Computed values

molybdenum at the Σ9 (114)[1-10] symmetric tilt grain boundary in bcc tungsten, areal solute density 1/0.85 nm⁻² by r²SCAN (remark: not checked against measurements) → E_seg^FS (substitutional site in bulk W → as-cleaved surface site, negative = bound) -0.28 eV